Simulation summary

compound & space group & system & method & result \\
\hline
LaPt4Pd & P-6m2 & - & HSE06 & density of states within about 0.4 eV of the Fermi energy 0.516 states/eV per atom \\
NbRhCo4 & F-43m & neutral Co monovacancy (VCo), 24-atom cell & vdW-DF2 & density of states within about 0.4 eV of the Fermi energy 1.383 states/eV per atom; spin polarization ratio near the Fermi energy -49.16 %; total spin magnetic moment of the cell 20.5 μB; highest spin moment of any atom 1.370 μB \\